First-principles data

rev-vdW-DF2//r²SCAN+rVV10 gives the etch step (*NH)2(*O)SiF + HF(g) + HF(g) → (*NH)2SiF2 + *OH + HF(g) (HF breaking the Si-O back bond, with a second HF as the proton's relay; NH in place of two of the site's O neighbours) on hydroxylated α-cristobalite SiO<sub>2</sub>(101) (4.9 OH/nm², single silanols) (1.63 nm² surface cell) (remark: not checked against measurements) an energy of co-adsorption of both molecules prior to reaction (exothermic negative) of -1.34 eV, a reaction energy from separated reactants to separated products of 0.03 eV, a ΔE<sub>rxn</sub> (separated reactants → separated products, best site found) of -0.17 eV and a ΔE (separated reactants → adsorbed products) of -0.46 eV.

RPBE//r²SCAN+rVV10 gives the etch step (*N)2(*NH)SiH + HF(g) + HF(g) → (*N)(*NH)SiHF + *NH + HF(g) (HF breaking the Si-N back bond (to *N), with a second HF as the proton's relay) on Si-H/NH-terminated β-Si<sub>3</sub>N<sub>4</sub>(0001) at 6.0 and 6.0 nm⁻² respectively (1.50 nm² surface cell) (remark: not checked against measurements) an energy of co-adsorption of both molecules prior to reaction (exothermic negative) of -0.52 eV, a reaction energy from separated reactants to separated products of 0.58 eV, a ΔE<sub>rxn</sub> (separated reactants → separated products, best site found) of -0.15 eV and a ΔE (separated reactants → adsorbed products) of 0.40 eV.

RPBE//r²SCAN+rVV10 predicts that the etch step *Hf + *OH + HF(g) + HF(g) → *Hf-F + HF(g) + H2O(g) (HF turning OH into H2O, with a second HF as the proton's relay) on hydroxylated m-HfO<sub>2</sub> (001) surface, bridging OH density 7.6 nm⁻² (1.06 nm² surface cell) (remark: not checked against measurements) has an E<sub>ads</sub> of both molecules together before reaction (negative if bound) of -0.52 eV, a reaction energy from the separated reactants to the separated products of -0.28 eV, an overall reaction energy at the most favorable site found, separated reactants to separated products of -0.57 eV and a ΔE<sub>rxn</sub> (separated reactants → adsorbed products, before desorption) of -1.01 eV.

RPBE//r²SCAN+rVV10 predicts that the etch step *Ga + *OH + HCl(g) + H2O(g) → *Ga-Cl + H2O(g) + H2O(g) (HCl turning OH into H2O, with H2O as the proton's relay) on GaN(0001) with OH (θ = 0.75) and H<sub>2</sub>O (θ = 0.25) coadsorbed on separate surface Ga atoms (1.05 nm² surface cell) (remark: not checked against measurements; the polar slab has an unscreened field; the surface is metastable, as it has a lower form) has an E<sub>ads</sub> of both molecules together before reaction (negative if bound) of -0.39 eV, a reaction energy from the separated reactants to the separated products of -0.41 eV, an overall reaction energy at the most favorable site found, separated reactants to separated products of -0.45 eV, a ΔE<sub>rxn</sub> (separated reactants → adsorbed products, before desorption) of 0.30 eV and a co-desorption energy of the two gaseous products of -0.70 eV.

r²SCAN+rVV10 predicts that the etch step (*N)(*O)2SiF + HF(g) + HF(g) → (*N)(*O)SiF2 + *OH + HF(g) (HF breaking the Si-O back bond, with a second HF as the proton's relay) on amorphous Si2N2O with 1.7 NH2, 3.4 OH and 3.4 NH per nm² (at the Si that starts bonded to F at 1.59, O at 1.62, O at 1.62 and N at 1.70 Å, whose 1.62 Å bond breaks, 1.18 nm² cell) (remark: not checked against measurements; one patch of a glass that a learned potential made; one site of one small amorphous model; the surface is metastable, as it has a lower form) has an energy of co-adsorption of both molecules prior to reaction (exothermic negative) of -1.54 eV.

HSE06-D3(BJ)//r²SCAN+rVV10 with a CCSD(T) cluster correction predicts that the etch step (*Ge)2(*GeBr)GeBr + H2O(g) + H2O(g) → (*Ge)2(*GeBr)Ge(OH) + HBr(g) + H2O(g) (H2O replacing Br, with a second H2O as the proton's relay) on bromine-passivated Ge(100)-2×1 surface with one bromine atom on each dimer atom (1.28 nm² surface cell) (remark: not checked against measurements) has an energy of co-adsorption of both molecules prior to reaction (exothermic negative) of -0.83 eV, a reaction energy from separated reactants to separated products of 0.78 eV, a ΔE (separated reactants → adsorbed products) of 0.22 eV and an energy to remove the two co-adsorbed product molecules to the gas phase of 0.56 eV.